Compound; Symmetry; Method; Result
PbPtBr6; C2/c; r2SCAN+rVV10; "mean Bader atomic volume of lead 24.8 Å³; mean Bader atomic volume of platinum 16.0 Å³; mean Bader atomic volume of bromine 32.6 Å³"
RhPd₆Au; P4/mmm; DFT (r2SCAN); "mean Bader atomic volume of rhodium 14.7 Å³; mean Bader atomic volume of palladium 14.9 Å³; mean Bader atomic volume of gold 17.3 Å³"
Y2MgAg; Fm-3m; DFT (r2SCAN); "mean Bader atomic volume of yttrium 20.1 Å³; mean Bader atomic volume of magnesium 25.0 Å³; mean Bader atomic volume of silver 37.4 Å³"
ordered BaHf₀.₅Zr₀.₅S₃; Fm3̄m; r2SCAN+rVV10; "mean Bader atomic volume of barium 27.6 Å³; mean Bader atomic volume of hafnium 11.7 Å³; mean Bader atomic volume of zirconium 11.9 Å³; mean Bader atomic volume of sulfur 28.4 Å³"
GeSe₂F₅; C2/m; r2SCAN+rVV10; "mean Bader atomic volume of germanium 5.3 Å³; mean Bader atomic volume of selenium 25.0 Å³; mean Bader atomic volume of fluorine 14.3 Å³"
Ni₂HfGe; P6₃/mmc; DFT (r2SCAN); "mean Bader atomic volume of nickel 13.5 Å³; mean Bader atomic volume of hafnium 13.1 Å³; mean Bader atomic volume of germanium 15.9 Å³"
Sr₂La₂MgTi₃O₁₂; P1; DFT (r2SCAN); "mean Bader atomic volume of strontium 15.3 Å³; mean Bader atomic volume of lanthanum 17.6 Å³; mean Bader atomic volume of magnesium 4.3 Å³; mean Bader atomic volume of titanium 6.7 Å³; mean Bader atomic volume of oxygen 12.6 Å³"
NiPaU₂S₅; Cmc2₁; DFT (r2SCAN); "mean Bader atomic volume of nickel 12.2 Å³; mean Bader atomic volume of protactinium 19.8 Å³; mean Bader atomic volume of uranium 20.4 Å³; mean Bader atomic volume of sulfur 22.5 Å³"